{"compound": "Nb7Ge2C6", "space_group": "R-3m", "method": "r2SCAN", "volume [Å³ per atom]": 12.7}
{"compound": "Zr6Pb2C3H4", "space_group": "R-3m", "method": "r2SCAN", "net moment [μB per atom]": 0.00}